Q: What does DFT-r2SCAN give for a V_Ca× center in CaRh₂B₂ (space group Fddd, orthorhombic)?
A: The net moment change per monovacancy (ΔM_vac) is 0.00 Bohr magnetons.

Q: What does DFT-r2SCAN give for a V_C× center in ZrNb₃C₄ (space group R3̄m, rhombohedral)?
A: The net moment change per monovacancy (ΔM_vac) is 0.00 Bohr magnetons.